Simulation summary

Q: What does PBEsol give for a neutral missing Hf atom (VHf) in HZO (HfZrO4) (P-4m2) (24-atom host supercell, chemical potentials taken from the elemental phases)?
A: The defect formation energy is 16.62 eV.

Q: What does PBE give for neutral interstitial Al (Al_i) in MgInAlO4 (R3m) (28-atom host supercell, chemical potentials taken from the elemental phases) (remark: doubtful: it includes the strain energy of another functional's geometry)?
A: The defect formation energy is 4.31 eV.

Task: estimate the MACE-MPA-0 (machine-learned potential) result for a neutral missing O atom (VO) (next to 1 Ir and 2 Ti) in TiIrO4 (Cmmm) (24-atom host supercell, chemical potentials taken from the elemental phases).
Answer: defect formation energy 3.21 eV

Q: What does PBE give for neutral Ni on the Si site (NiSi) (site 3 of 4) in PtNi3Si4 (Pmc2_1) (32-atom host supercell, chemical potentials taken from the elemental phases)?
A: The defect formation energy is 1.05 eV.

Q: What does SevenNet-l3i5 (machine-learned potential) give for a neutral missing Ge atom (VGe) (site 4 of 5) in SiGe5N8 (Pm) (28-atom host supercell, chemical potentials taken from the elemental phases)?
A: The defect formation energy is 9.09 eV.

Task: estimate the r2SCAN result for a neutral missing Sb atom (VSb) in Ge2InSbTe5 (P3m1) (36-atom host supercell, chemical potentials taken from the elemental phases) (remark: doubtful: it includes the strain energy of another functional's geometry).
Answer: defect formation energy -0.12 eV

Q: What does optB88-vdW give for a neutral Zr vacancy in BaZrO3 (I4/mcm) (30-atom cell, from the pure elements) (remark: doubtful: it includes the strain energy of another functional's geometry)?
A: The defect formation energy is 16.77 eV.

Q: What does PBEsol give for neutral Al on the P site (AlP) in AlGa3P4 (P-43m) (32-atom host supercell, chemical potentials taken from the elemental phases)?
A: The defect formation energy is 3.49 eV.

Task: estimate the MACE-MPA-0 (machine-learned potential) result for a neutral Si-on-Mg antisite in MgZnSi2O6 (R3) (40-atom cell, from the pure elements).
Answer: defect formation energy 4.85 eV

Q: What does PET-OMat-S (machine-learned potential) give for a neutral missing Si atom (VSi) (site 4 of 7) in Ta2W2GeSi7 (Cm) (36-atom host supercell, chemical potentials taken from the elemental phases)?
A: The defect formation energy is 2.26 eV.

Q: What does PBE give for a neutral missing Ti atom (VTi) in HfTi2N3 (P-3m1) (24-atom host supercell, chemical potentials taken from the elemental phases) (remark: doubtful: it includes the strain energy of another functional's geometry)?
A: The defect formation energy is 3.23 eV.

Q: What does r2SCAN give for a neutral missing P atom (VP) in SrCuP (P6_3/mmc) (24-atom host supercell, chemical potentials taken from the elemental phases)?
A: The defect formation energy is 4.07 eV.

Task: estimate the r2SCAN result for a neutral missing In atom (VIn) (next to 2 As and 2 P) in In4P2AsSb (Amm2) (32-atom host supercell, chemical potentials taken from the elemental phases).
Answer: defect formation energy 4.02 eV

Task: estimate the AM05 result for neutral Si on the C site (SiC) in CSi5N8 (I-4) (56-atom host supercell, chemical potentials taken from the elemental phases) (remark: doubtful: it includes the strain energy of another functional's geometry).
Answer: defect formation energy -5.32 eV

Q: What does SevenNet-0+D3(BJ) (machine-learned potential) give for a neutral missing Nb atom (Va_Nb) (site 1 of 2) in Nb2VN3 (Pmn2_1) (24-atom host supercell, chemical potentials taken from the elemental phases)?
A: The defect formation energy is 3.29 eV.

Q: What does PBEsol give for a neutral missing P atom (VP) in NiAsP (Pca2_1) (24-atom host supercell, chemical potentials taken from the elemental phases)?
A: The defect formation energy is 2.26 eV.

Q: What does r2SCAN give for neutral Nb on the Mo site (NbMo) in TiNb2MoN4 (P3m1) (32-atom host supercell, chemical potentials taken from the elemental phases)?
A: The defect formation energy is -1.81 eV.

Q: What does PBE give for neutral Li at an interstitial site (Li_i) in Sc2GaN3 (P-3m1) (-0.5% biaxial strain in the (0001) plane (cubic {111}), 24-atom supercell, referenced to the pure elements) (remark: doubtful: it includes the strain energy of another functional's geometry)?
A: The defect formation energy is 2.82 eV.

Q: What does PBEsol give for a neutral O vacancy (next to 1 Si) in Sn3SiO8 (Cmmm) (24-atom cell, from the pure elements)?
A: The defect formation energy is 4.00 eV.

Task: estimate the r2SCAN result for neutral interstitial Pd (Pd_i) in tetragonal palladium monoxide (P4_2/mmc) (Pd-rich limit, 32-atom supercell) (remark: doubtful: it includes the strain energy of another functional's geometry).
Answer: defect formation energy 2.77 eV

Q: What does PET-OMAD-S (machine-learned potential) give for a neutral Mo vacancy in W3MoN4 (P3m1) (32-atom cell, from the pure elements)?
A: The defect formation energy is 2.17 eV.

Task: estimate the SevenNet-l3i5 (machine-learned potential) result for a neutral missing Al atom (VAl) in La3Al2GaO9 (P-3m1) (45-atom host supercell, chemical potentials taken from the elemental phases).
Answer: defect formation energy 10.77 eV

Q: What does PBE give for a neutral missing O atom (VO) in zinc-blende ZnO (O-rich limit, 32-atom supercell)?
A: The defect formation energy is 3.66 eV.

Task: estimate the SevenNet-l3i5 (machine-learned potential) result for neutral N at an interstitial site (N_i) in marcasite-type ruthenium diantimonide (Ru-rich limit, 24-atom supercell).
Answer: defect formation energy 1.49 eV

Q: What does PBE give for neutral interstitial Ir (Ir_i) in hcp iridium (36-atom host supercell, chemical potentials taken from the elemental phases)?
A: The defect formation energy is 9.33 eV.

Task: estimate the r2SCAN result for a neutral Hf vacancy (6-fold site) in Hf3Ge2 (P4/mbm) (30-atom cell, Ge-rich) (remark: doubtful: it includes the strain energy of another functional's geometry).
Answer: defect formation energy 2.02 eV

Q: What does LDA give for a neutral missing O atom (VO) (next to 2 Si) in TiSi2O6 (C222) (36-atom host supercell, chemical potentials taken from the elemental phases) (remark: doubtful: it includes the strain energy of another functional's geometry)?
A: The defect formation energy is 6.16 eV.

Task: estimate the MACE-MPA-0+D3(BJ) (machine-learned potential) result for a neutral missing Te atom (VTe) (next to 3 Bi) in a sheet of Bi2Sb2Se3Te3 (20-atom host supercell, chemical potentials taken from the elemental phases).
Answer: defect formation energy 0.85 eV

Q: What does MACE-MPA-0 (machine-learned potential) give for a neutral Li interstitial in trigonal Se (P3121) (27-atom cell, from the pure elements)?
A: The defect formation energy is -1.44 eV.

Q: What does MACE-MPA-0 (machine-learned potential) give for neutral interstitial Se (Se_i) in AsSbSe3 (Pnma) (40-atom host supercell, chemical potentials taken from the elemental phases) (remark: doubtful: it includes the strain energy of another functional's geometry)?
A: The defect formation energy is 1.09 eV.

Task: estimate the SCAN result for a neutral missing Al atom (VAl) in fluorite-type Al2Cu (Al-rich limit, 24-atom supercell) (remark: doubtful: it includes the strain energy of another functional's geometry).
Answer: defect formation energy 2.23 eV

Q: What does PBE give for a neutral Ge vacancy in Ru4GeSi3 (R3) (32-atom cell, from the pure elements) (remark: doubtful: it includes the strain energy of another functional's geometry)?
A: The defect formation energy is 1.87 eV.